r²SCAN gives an O vacancy near the interface of nitrided SiO2 on Si0.75Ge0.25(110) strained to Si (3.4 Å into the amorphous SiO2 from interface 1, at a site bonded to 2 Si) (remark: one site in one model; one charge is only metastable; the same calculation in HSE06 missed its lab check) a +2/+1 CTL relative to the Si0.75Ge0.25 VBM of -0.50 eV, a +2/0 CTL relative to the Si0.75Ge0.25 VBM of -1.27 eV and a +1/0 CTL relative to the Si0.75Ge0.25 VBM of -2.04 eV.